crystal, symmetry, method, remark, result
B2 Nb1 Ta2, "P4/mbm, #127", "the Boltzmann equation for a metal (on r2SCAN's electron-phonon coupling, with PBEsol's spin-orbit correction)", -, "electron λ_mfp (300 K, r2SCAN, any SOC correction applied) 18.8 nm; resistivity due to electron-phonon scattering at 300 K 8.94 micro-ohm cm; line resistivity at 8 nm linewidth and 300 K (square cross-section, r2SCAN with any spin-orbit coupling correction) 20.3 micro-ohm cm; electron transport relaxation time τtr at 300 K (Drude model, r2SCAN, incl. any SOC correction) 25.7 fs; r2SCAN electrical resistivity anisotropy ratio (max/min, including any SOC correction) 1.64; ρph(300 K) along the best-conducting direction (r2SCAN, SOC-corrected where applicable) 6.62 micro-ohm cm"
Ca1 Sr1 Zn1, "P4/nmm, #129", "phonons alone in r2SCAN, at 300 K", -, "electron λ_mfp (300 K, r2SCAN, any SOC correction applied) 7.7 nm; phonon-limited electrical resistivity at 300 K (r2SCAN, including any spin-orbit correction) 25.63 micro-ohm cm"
Ti6N5, C2/m, "phonons alone in r2SCAN, at 300 K", -, "electron λ_mfp (300 K, r2SCAN, any SOC correction applied) 4.4 nm; resistivity due to electron-phonon scattering at 300 K 38.01 micro-ohm cm"
Ti₃SnC₂ MAX phase, -, "the Boltzmann equation for a metal (on r2SCAN's electron-phonon coupling, with PBEsol's spin-orbit correction)", -, "electron λ_mfp (300 K, r2SCAN, any SOC correction applied) 11.3 nm; phonon-limited electrical resistivity at 300 K (r2SCAN, including any spin-orbit correction) 15.81 micro-ohm cm; line resistivity at 8 nm linewidth and 300 K (square cross-section, r2SCAN with any spin-orbit coupling correction) 28.9 micro-ohm cm; electron transport relaxation time τtr at 300 K (Drude model, r2SCAN, incl. any SOC correction) 19.7 fs; ratio of the largest to the smallest principal resistivity 1.63; electron-phonon resistivity at 300 K along the direction of highest conductivity 13.77 micro-ohm cm"
As1 Cd1 Pd5, "P4/mmm, #123", "phonons alone in r2SCAN, at 300 K", -, "electron λ_mfp (300 K, r2SCAN, any SOC correction applied) 18.8 nm; resistivity due to electron-phonon scattering at 300 K 8.61 micro-ohm cm"
Y2AuTe, Cmcm, "the Boltzmann equation for a metal (on r2SCAN's electron-phonon coupling, with PBEsol's spin-orbit correction)", -, "electron λ_mfp (300 K, r2SCAN, any SOC correction applied) 4.9 nm; resistivity due to electron-phonon scattering at 300 K 63.18 micro-ohm cm; line resistivity at 8 nm linewidth and 300 K (square cross-section, r2SCAN with any spin-orbit coupling correction) 33.5 micro-ohm cm; electron transport relaxation time τtr at 300 K (Drude model, r2SCAN, incl. any SOC correction) 12.8 fs; r2SCAN electrical resistivity anisotropy ratio (max/min, including any SOC correction) 13.52; ρph(300 K) along the best-conducting direction (r2SCAN, SOC-corrected where applicable) 26.57 micro-ohm cm"
C4 Ta3 Zr1, "I4/mmm, #139", "the Boltzmann equation for a metal (on r2SCAN's electron-phonon coupling, with PBEsol's spin-orbit correction)", -, "electron λ_mfp (300 K, r2SCAN, any SOC correction applied) 4.1 nm; resistivity due to electron-phonon scattering at 300 K 22.73 micro-ohm cm; line resistivity at 8 nm linewidth and 300 K (square cross-section, r2SCAN with any spin-orbit coupling correction) 27.4 micro-ohm cm; electron transport relaxation time τtr at 300 K (Drude model, r2SCAN, incl. any SOC correction) 4.4 fs; r2SCAN electrical resistivity anisotropy ratio (max/min, including any SOC correction) 1.11; ρph(300 K) along the best-conducting direction (r2SCAN, SOC-corrected where applicable) 21.95 micro-ohm cm"
La3AlBr3, Pm-3m, "phonons alone in r2SCAN, at 300 K", -, "electron λ_mfp (300 K, r2SCAN, any SOC correction applied) 15.7 nm; phonon-limited electrical resistivity at 300 K (r2SCAN, including any spin-orbit correction) 31.46 micro-ohm cm"
B4 Nb1 V1, "P6/mmm, #191", "phonons alone in r2SCAN, at 300 K", -, "electron λ_mfp (300 K, r2SCAN, any SOC correction applied) 7.3 nm; resistivity due to electron-phonon scattering at 300 K 10.50 micro-ohm cm"
N3 Y1 Zr2, "I4/mmm, #139", "phonons alone in r2SCAN, at 300 K", -, "electron λ_mfp (300 K, r2SCAN, any SOC correction applied) 5.3 nm; phonon-limited electrical resistivity at 300 K (r2SCAN, including any spin-orbit correction) 22.69 micro-ohm cm"
S2 Ta3, "I4/mmm, #139", "the Boltzmann equation for a metal (on r2SCAN's electron-phonon coupling, with PBEsol's spin-orbit correction)", relaxed again to a c axis 9% longer than its try's, "electron λ_mfp (300 K, r2SCAN, any SOC correction applied) 5.4 nm; resistivity due to electron-phonon scattering at 300 K 37.01 micro-ohm cm"
Ge2 Mg1 Sc2, "P4/mbm, #127", "phonons alone in r2SCAN, at 300 K", -, "electron λ_mfp (300 K, r2SCAN, any SOC correction applied) 10.4 nm; phonon-limited electrical resistivity at 300 K (r2SCAN, including any spin-orbit correction) 30.27 micro-ohm cm"
Ba2 Rh2 Sn1, "C2/c, #15", "the Boltzmann equation for a metal (on r2SCAN's electron-phonon coupling, with PBEsol's spin-orbit correction)", -, "electron λ_mfp (300 K, r2SCAN, any SOC correction applied) 2.8 nm; resistivity due to electron-phonon scattering at 300 K 124.02 micro-ohm cm; line resistivity at 8 nm linewidth and 300 K (square cross-section, r2SCAN with any spin-orbit coupling correction) 125.9 micro-ohm cm; electron transport relaxation time τtr at 300 K (Drude model, r2SCAN, incl. any SOC correction) 6.6 fs; r2SCAN electrical resistivity anisotropy ratio (max/min, including any SOC correction) 3.04; ρph(300 K) along the best-conducting direction (r2SCAN, SOC-corrected where applicable) 72.46 micro-ohm cm"
Au1 Zn2 Zr1, "Cmcm, #63", "the Boltzmann equation for a metal (on r2SCAN's electron-phonon coupling, with PBEsol's spin-orbit correction)", -, "electron λ_mfp (300 K, r2SCAN, any SOC correction applied) 5.8 nm; phonon-limited electrical resistivity at 300 K (r2SCAN, including any spin-orbit correction) 28.10 micro-ohm cm; line resistivity at 8 nm linewidth and 300 K (square cross-section, r2SCAN with any spin-orbit coupling correction) 32.2 micro-ohm cm; Drude transport lifetime τtr at T = 300 K 8.9 fs; r2SCAN electrical resistivity anisotropy ratio (max/min, including any SOC correction) 1.51; ρph(300 K) along the best-conducting direction (r2SCAN, SOC-corrected where applicable) 22.70 micro-ohm cm"
Al1 Mo5 V6, "Immm, #71", "phonons alone in r2SCAN, at 300 K", -, "electron λ_mfp (300 K, r2SCAN, any SOC correction applied) 5.2 nm; phonon-limited electrical resistivity at 300 K (r2SCAN, including any spin-orbit correction) 25.19 micro-ohm cm"
Ti4C3N, R-3m, "phonons alone in r2SCAN, at 300 K", -, "electron λ_mfp (300 K, r2SCAN, any SOC correction applied) 13.2 nm; resistivity due to electron-phonon scattering at 300 K 13.83 micro-ohm cm"